Task: estimate the r2SCAN molecular dynamics result for a recoiling O atom in HfO$_{2}$ (monoclinic baddeleyite structure, axes a < b < c, β = 99°, bonded to 3 Hf, 192-atom cell at 0 K, kicked about 3° off the line of one of its bonds, away from that neighbour, 33° from pointing at a bonded neighbour, 112° from the c axis, on a line that passes 1.0 Å from the O atom 2.3 Å ahead) (remark: this method missed its lab check in oxides; from the kinematics of one head-on collision with a free atom).
Answer: minimum H ion energy to give the threshold recoil (for any lasting damage) 127 eV, minimum He ion energy to give the threshold recoil (for any lasting damage) 44.4 eV, minimum B ion energy to give the threshold recoil (for any lasting damage) 29.5 eV, minimum F ion energy to give the threshold recoil (for any lasting damage) 28.6 eV, minimum Ar ion energy to give the threshold recoil (for any lasting damage) 34.8 eV and minimum As ion energy to give the threshold recoil (for any lasting damage) 49.0 eV

Q: What does r2SCAN molecular dynamics give for a recoiling O atom in Si$_{2}$N$_{2}$O (sinoite structure, c < b < a, PKA bonded to 2 Si, 200-atom supercell, 0 K, recoil along [-0.25 0.08 -1], 75° from the direction to a bonded neighbor, impact parameter 0.5 Å with the Si atom 4.8 Å ahead) (remark: this method missed its lab check in oxides; from the kinematics of one head-on collision with a free atom)?
A: The minimum H ion energy to give the threshold recoil (for any lasting damage) is 46.6 eV, the minimum He ion energy to give the threshold recoil (for any lasting damage) is 16.2 eV, the minimum B ion energy to give the threshold recoil (for any lasting damage) is 10.8 eV, the minimum F ion energy to give the threshold recoil (for any lasting damage) is 10.5 eV, the minimum Ar ion energy to give the threshold recoil (for any lasting damage) is 12.7 eV and the minimum As ion energy to give the threshold recoil (for any lasting damage) is 17.9 eV.

Q: What does r2SCAN molecular dynamics give for a recoiling N atom in Si$_{3}$N$_{4}$ (beta-Si$_{3}$N$_{4}$, struck atom on no threefold rotation axis, 3 bonds to Si, simulation box of 182 atoms at 0 K, momentum transferred along [-0.28 -0.4 0.68 1], 27° from the vector to a bonded atom, N atom 2.8 Å ahead and 0.5 Å off the recoil line) (remark: not checked against measurements; from the kinematics of one head-on collision with a free atom)?
A: The minimum H ion energy to give the threshold recoil (for any lasting damage) is 104 eV, the minimum He ion energy to give the threshold recoil (for any lasting damage) is 37.6 eV, the minimum B ion energy to give the threshold recoil (for any lasting damage) is 26.4 eV, the minimum F ion energy to give the threshold recoil (for any lasting damage) is 26.6 eV, the minimum Ar ion energy to give the threshold recoil (for any lasting damage) is 33.8 eV and the minimum As ion energy to give the threshold recoil (for any lasting damage) is 49.0 eV.

Task: estimate the r2SCAN molecular dynamics result for a recoiling Si atom in Si (Fd-3m) (bonded to 4 Si, 144-atom cell at 0 K, kicked along [1 0.31 -0.38], 56° from pointing at a bonded neighbour, on a line that passes 0.2 Å from the Si atom 4.5 Å ahead) (remark: not checked against measurements; may be too low, as the damage wasn't relaxed; from the kinematics of one head-on collision with a free atom).
Answer: minimum H ion energy to give the threshold recoil (for any lasting damage) 123 eV, minimum He ion energy to give the threshold recoil (for any lasting damage) 37.6 eV, minimum B ion energy to give the threshold recoil (for any lasting damage) 20.4 eV, minimum F ion energy to give the threshold recoil (for any lasting damage) 17.0 eV, minimum Ar ion energy to give the threshold recoil (for any lasting damage) 16.9 eV and minimum As ion energy to give the threshold recoil (for any lasting damage) 20.7 eV

Q: What does r2SCAN molecular dynamics give for a recoiling S atom in WS$_{2}$ (2H polytype, bonded to 3 W, 150-atom cell at 0 K, at r2SCAN+rVV10's lattice, kicked about 3° off the line of one of its bonds, away from that neighbour, 98° from pointing at a bonded neighbour, 133° from the c axis, on a line that passes 0.3 Å from the S atom 4.8 Å ahead) (remark: not checked against measurements; from the kinematics of one head-on collision with a free atom)?
A: The minimum H ion energy to give the threshold recoil (for any lasting damage) is 80.5 eV, the minimum He ion energy to give the threshold recoil (for any lasting damage) is 24.1 eV, the minimum B ion energy to give the threshold recoil (for any lasting damage) is 12.6 eV, the minimum F ion energy to give the threshold recoil (for any lasting damage) is 10.2 eV, the minimum Ar ion energy to give the threshold recoil (for any lasting damage) is 9.64 eV and the minimum As ion energy to give the threshold recoil (for any lasting damage) is 11.3 eV.

Task: estimate the r2SCAN molecular dynamics result for a recoiling Si atom in SiC (P6$_{3}$mc, no. 186) (4H polytype, PKA on one of the inequivalent sites with 4 C nearest neighbors, 192-atom supercell at 0 K, recoil along [0.71 0.07 -0.78 1], 22° from the direction to a bonded neighbor, impact parameter 0.7 Å with the C atom 1.8 Å ahead) (remark: not checked against measurements; from the kinematics of one head-on collision with a free atom).
Answer: minimum H ion energy to give the threshold recoil (for any lasting damage) 482 eV, minimum He ion energy to give the threshold recoil (for any lasting damage) 148 eV, minimum B ion energy to give the threshold recoil (for any lasting damage) 80.4 eV, minimum F ion energy to give the threshold recoil (for any lasting damage) 67.0 eV, minimum Ar ion energy to give the threshold recoil (for any lasting damage) 66.5 eV and minimum As ion energy to give the threshold recoil (for any lasting damage) 81.3 eV

Q: What does r2SCAN molecular dynamics give for a recoiling N atom in AlN (P6$_{3}$mc, no. 186) (wurtzite lattice, 4 Al nearest neighbours, simulation cell of 192 atoms at 0 K, initial velocity roughly 3° from directly away from one bonded neighbour, 68° from directly towards a bonded neighbour and at 106° to c, along a line passing 1.4 Å from the N atom 4.1 Å in front) (remark: not checked against measurements; from the kinematics of one head-on collision with a free atom)?
A: The minimum H ion energy to give the threshold recoil (for any lasting damage) is 86.2 eV, the minimum He ion energy to give the threshold recoil (for any lasting damage) is 31.2 eV, the minimum B ion energy to give the threshold recoil (for any lasting damage) is 22.0 eV, the minimum F ion energy to give the threshold recoil (for any lasting damage) is 22.1 eV, the minimum Ar ion energy to give the threshold recoil (for any lasting damage) is 28.1 eV and the minimum As ion energy to give the threshold recoil (for any lasting damage) is 40.7 eV.